rev-vdW-DF2 run on CCHCC adsorbed on Ru(10-11) finished: minimum adsorbate–surface C–Ru distance = 1.95 Å, maximum C-C bond length within the adsorbate = 1.45 Å, C-H bond length of the adsorbed species = 1.09 Å
rev-vdW-DF2 run on dicobalt hexacarbonyl tert-butylacetylene adsorbed on bare RuAl(110), intact molecule, surface coverage 1.00 nm^-2 (remark: at best metastable, as a reacted form is lower in r2SCAN+rVV10) finished: shortest C-Ru bond length between adsorbate and surface = 1.98 Å